ordered Ba$_{0.5}$Sr$_{1.5}$H$_3$Br in Cm, #8 by r2SCAN => average distance between Ba and its 7 nearest neighbours 2.692 Å, average distance between Sr and its 7 nearest neighbours 2.608 Å